- magnesium gallium selenide in No. 63: PBEsol lowest Γ-point phonon frequency excluding acoustic modes (imaginary reported as negative) -85.46 cm⁻¹
- ZrSi3C4 in P-4m2: r²SCAN (remark: doubtful) average electron effective mass 0.50 m_e
- InGaAl2Sb2As2 in No. 8: PBEsol lowest Γ-point phonon frequency excluding acoustic modes (imaginary reported as negative) 33.93 cm⁻¹
- In2Ga5P7 in No. 119: PET-OMAD-S (machine-learned potential) modulus of rigidity (Hill average) 37.76 GPa, polycrystalline Young's modulus (Hill) 96.75 GPa, single-crystal elastic constant C11 132.3 GPa, single-crystal elastic constant C12 31.45 GPa, single-crystal elastic constant C13 56.82 GPa, single-crystal elastic constant C33 108.9 GPa